Calculated properties

DFT-r2SCAN gives the Al_{Si} defect in MnNb₂Si₂ (P4/mbm) (1 in 12) (remark: not the ground state) a lattice constant a of 6.518 Å, a lattice constant c of 3.560 Å, a mean distance from the doped site to its 9 nearest neighbours of 2.617 Å and a change in volume per atom of 0.712 %.